First-principles data

Calculations on Ti3S5Se (space group R3, No. 146) with optB88-vdW yield a mean density of states in a window of roughly ±0.2 eV centred on E_F of 0.169 states/eV per atom.